Simulation summary

r²SCAN on HSE06 geometries gives a beryllium–hydrogen defect pair (Be<sub>C</sub>–H<sub>i</sub>) in C (#227) (0 charge state, S = 1/2, symmetry close to Cs) (remark: probably depends on the cell's size) an integrated spin density summed over all Be sites of 0.06 electrons, an integrated spin density summed over all C sites of 0.92 electrons and an integrated spin density summed over all H sites of 0.02 electrons.
PBEsol on HSE06 geometries gives Be on Hf's site in monoclinic HfO2 (P21/c) (charge -1, spin 1/2, about C1 symmetry) (remark: this charge is never the stable one) an integrated spin density summed over all Be sites of 0.00 electrons, an integrated spin density summed over all Hf sites of -0.02 electrons and an integrated spin density summed over all O sites of 1.02 electrons.